r2SCAN+rVV10 gives the reaction Ru(tmm)(CO)3 → C7H5O3Ru* + H* (by C-H scission; Ru(tmm)(CO)3 = tricarbonyl(trimethylenemethane)ruthenium) at a full inhibitor layer of methanesulfonic acid (bound by MeSO3H → CH3SO3* + ½ H2; 5.7 per nm²), less one molecule per cell, on bare Ru(0001) surface (surface cell area 1.57 nm²) (remark: the inhibitors move aside, over an unknown barrier) a q_B(reacting Ru, TS) from Bader charge analysis of 0.20 e, a q_B(reacting C, TS) from Bader charge analysis of -0.27 e and a q_B(reacting H, TS) from Bader charge analysis of -0.06 e.